zirconium tribromide (ZrBr₃) (space group Fddd, orthorhombic)
functional: r2SCAN+rVV10
calculated density: 4.65 g/cm^3
decomposition energy (negative if stable): 23 meV/atom
cohesive energy per atom: 4.17 eV/atom
experiment: ZrBr3 (hexagonal, P63/mcm): density 4.52 g/cm³

BaLa₁₂ (space group P-3, trigonal)
functional: r2SCAN+rVV10
calculated density: 5.90 g/cm^3
decomposition energy (negative if stable): 15 meV/atom
cohesive energy per atom: 4.08 eV/atom
Fermi-level density of states: 1.06 per eV per atom